Computed values

Hf$_3$AlO (Cmcm, no. 63) was studied in DFT (r2SCAN), where its Fermi-level density of states g(E$_F$) in the presence of SOC equals 0.48 per eV per atom and its cohesive energy with SOC equals 6.21 eV/atom. Ca$_2$LaIr$_9$ (R$\bar{3}$m, no. 166) was studied in DFT (r2SCAN), where its DOS(E$_F$) equals 0.94 per eV per atom. Within r2SCAN+rVV10, ordered PuBr$_{0.5}$Cl$_{2.5}$ (Pm, no. 6) is found to have a conduction-band density-of-states effective mass of 21 m0, a N$_C$ (300 K) of 2.5e+21 cm^-3, an energy difference from the first conduction band to the next with the same spin of 0.01 eV, a density of states effective mass of holes of 23 m0, a N$_v$ at room temperature of 2.7e+21 cm^-3 and a splitting between the top valence band and the next same-spin band of 0.00 eV. Cs$_2$Tl$_3$F$_5$ (C2/m, no. 12) was studied in DFT (r2SCAN), where its electron mass parallel to the b-axis equals 0.33 m0, its electron effective mass in a direction tilted 2 degrees from the perpendicular to the ab plane equals 0.90 m0 and its electron effective mass m$_e$* at 2° from a equals 1.3 m0.